Computed values

crystal  system  theory  remark  decadic logarithm of the rate per available site in 1/s, from the gas phase over the barrier, at 1 Torr and 100 °C  decadic logarithm of the rate per available site in 1/s, from the gas phase over the barrier, at 1 Torr and 200 °C  decadic logarithm of the rate per available site in 1/s, from the gas phase over the barrier, at 1 Torr and 300 °C  decadic logarithm of the rate per available site in 1/s, from the gas phase over the barrier, at 1 Torr and 400 °C  log10 k_ads→TS (k in s⁻¹) at 100 °C  log10 k_ads→TS (k in s⁻¹) at 200 °C
α-cristobalite SiO2(101) surface with a single-silanol density of 4.9 nm⁻²  reaction O-Si(OEt)3* + O3 → O-Si(OEt)2(OCHMe-OOOH)* (oxidant's insertion; following O-H* + Si(OEt)4 → O-Si(OEt)3* + EtOH; the grafted Si is bonded to one O of the surface), cell cross-section 1.63 nm² parallel to the surface  transition-state theory on r2SCAN+rVV10  not checked against measurements; one determinant describes ozone poorly  1.8  1.9  2.0  2.2  7.3  8.3